DFT results

crystal; space group; case; method; remark; result; experiment
Zr3S3Se2Te; P3m1; -; LDA (VWN); -; density of states within about 0.2 eV of the Fermi energy 0.187 states/eV per atom; -
Y2Sc3In2N7; R3m; -; HSE06; -; calculated lowest direct bandgap 2.318 eV; -
Ga2TaBiO8; Cmmm; -; SevenNet-l3i5 (machine-learned potential); -; B_0 168 GPa; -
B2 RuAl; -; -; HSEsol; -; "density of states within about 0.2 eV of the Fermi energy 0.611 states/eV per atom; mean carrier speed at the Fermi energy 6.928 10⁵ m/s"; -
CeSH; P63/mmc; -; WC; -; "density of states within about 0.2 eV of the Fermi energy 1.966 states/eV per atom; spin polarisation near the Fermi level 86.92 %; maximum spin magnetic moment on a single atom 0.832 μ_B"; -
Hf2In2N; R-3m; -; PBEsol; -; average volume per atom 18.3 Å³ per atom; -
BaMoO4; Cmcm; -; LDA; -; CBM effective mass 1.22 mₑ; -
BAl4As5; I-4; -; r²SCAN; -; "mass per unit volume 3.938 g/cm3; average nearest-neighbor distance ⟨d_NN⟩ 2.278 Å; lattice constant a 8.683 Å; cell length c 5.519 Å; avg. NN distance at the B site (4 neighbors) 2.123 Å"; -
Pb4SnSe2Te3; R3m; -; TM; -; calculated E_gap 0.44 eV; -
CaMgTl2BrCl5; P1; at 2 GPa; HSE06; -; calculated E_gap 4.54 eV; -
thortveitite (Sc2Si2O7); -; -; G0W0+BSE; -; "binding energy of the lowest zero-momentum exciton 1.167 eV; energy of the first bright exciton 7.317 eV; index of refraction n at a wavelength of 589 nm accounting for electron-hole attraction 1.805"; refractive index = 1.793 (thortveitite, single crystal, at 589 nm, middle principal value)
InGaAlN3; P3m1; -3% biaxial strain in the (11-20) plane, other dimensions held; r²SCAN; -; "energy relative to the unstrained structure 33.14 meV/atom; average in-plane stress (tensile positive) -14.74 GPa"; -
ScZr2N; Cmmm; -; HSE06; -; average volume per atom 18.2 Å³ per atom; -
AlB6N4P3; R3m; +3% biaxial strain in the (0001) plane, other dimensions held; r²SCAN; without LO-TO splitting; highest Γ-point phonon frequency 1146 cm⁻¹; -
Mg2CdZnO4; I-42m; -; r²SCAN; -; "wavenumber of the lowest-lying optical phonon at the Brillouin zone centre (negative if imaginary) 130.2 cm⁻¹; κ_l,avg (300 K) 21.94 W/m-K; κ_L perpendicular to c at 300 K 24.78 W/m-K; κ_ph ∥ c at 300 K 16.26 W/m-K; direction-averaged lattice contribution to the thermal conductivity at 300 K with every element isotopically pure 23.17 W/m-K"; -
rock-salt HfC; -; +0.5% uniaxial strain along [110]; PBEsol; without LO-TO splitting; highest Γ-point phonon frequency 456 cm⁻¹; -
wurtzite ZnS; P63mc; +2.25% uniaxial strain along [1-100]; r²SCAN; -; "lattice constant a 3.861 Å; cell length c 6.217 Å; mass per unit volume 4.094 g/cm3; average nearest-neighbor distance ⟨d_NN⟩ 2.339 Å; minimum first-shell distance around Zn 2.339 Å; longest Zn bond length in the first coordination shell 2.350 Å"; "unstrained ZnS (wurtzite 2H, P63mc): density = 4.09 g/cm³ (X-ray density); unstrained ZnS (wurtzite, P63mc): a = 3.823, c = 6.256 Å"
YLu3Ni4Sb4; P-43m; -; PBEsol; doubtful: the gap is so narrow that the bands may be inverted; CBM effective mass 0.71 mₑ; -
Zr6Ga2P; P-62m; -; rMS-RPBEl; -; calculated E_gap 0.00 eV; -
MgCdZn2O4; Cmmm; +0.75% shear strain between [010] and [001]; PBEsol; without LO-TO splitting; highest Γ-point phonon frequency 541 cm⁻¹; -
RhAsSe; P213; -; PBEsol; -; ω_max(Γ) of the simulation cell 276.6 cm⁻¹; -
Lu3LiAl2; P4/mmm; -; PET-MAD-S 1.6 (machine-learned potential); -; wavenumber of the lowest-lying optical phonon at the Brillouin zone centre (negative if imaginary) 58.17 cm⁻¹; -
Y3PdAl3Si2; P-62m; -; HSE06; without LO-TO splitting; highest Γ-point phonon frequency 324 cm⁻¹; -
NiCuBi2; P-3m1; -; r²SCAN; -; "mass per unit volume 11.05 g/cm3; average nearest-neighbor distance ⟨d_NN⟩ 2.665 Å; lattice constant a 4.243 Å; cell length c 5.207 Å; avg. NN distance at the Bi site (6 neighbors) 2.776 Å"; -
Rb2MgI3Cl; Immm; -; r²SCAN; -; CBM effective mass 0.44 mₑ; -
Sr3MoO6; C2/m; -; HSE06; -; average volume per atom 14.8 Å³ per atom; -
CdSnSSe; P-6m2; -; HSE06; without LO-TO splitting; highest Γ-point phonon frequency 233 cm⁻¹; -
La2AuO2; I4/mmm; -; OFR2; -; density of states within about 0.2 eV of the Fermi energy 0.319 states/eV per atom; -
Ag2Al2Se2TeS; P1; at 2 GPa; MACE-MPA-0 (machine-learned potential); -; average volume per atom 24.8 Å³ per atom; -
CaNb2O6; C2/m; -; PBEsol; -; "VRH shear modulus G 49.87 GPa; Young's modulus (Voigt–Reuss–Hill average) 128.4 GPa; Poisson's ratio from the Hill-averaged bulk and shear moduli 0.287; aggregate compressional wave velocity V_P 6.194 km s⁻¹; aggregate shear-wave velocity V_S 3.384 km s⁻¹"; -
SrBiS2Cl; C2/m; -; SevenNet-l3i5 (machine-learned potential); -; ΔH_f -1.33 eV atom⁻¹; -
ReNiPdSe6; P312; -; rVV10; -; wavenumber of the lowest-lying optical phonon at the Brillouin zone centre (negative if imaginary) -63.86 cm⁻¹; -